According to DFT-r2SCAN, the recoil ejection of ZrF from the surface of fluorinated m-ZrO2(001), 7.5 F nm⁻² in bridging sites (outward-normal kick to the whole ZrF group incl. shared ligands, 4 Zr-O, 1 Zr-F and 1 F-Zr bonds to the surface, Zr 1.14 Å below the highest atom, 1.07 nm² cell, 0 K) (remark: not checked against measurements) has an unrelaxed removal energy of neutral ZrF (all atoms fixed) of 19.84 eV. According to PBEsol on r²SCAN geometries, the recoil ejection of HfBr from the surface of initially bare monoclinic HfO2(-111), then modified (added HBr: 0.8 per nm²) (kick along the outward normal to the group HfBr as a whole with ligands that it shared with its neighbours, which has 6 Hf-O and 2 Br-Hf bonds to the surface and whose Hf lies 2.03 Å below the highest atom, 1.31 nm² cell at 0 K) (remark: not checked against measurements) has an unrelaxed removal energy of neutral HfBr (all atoms fixed) of 23.64 eV.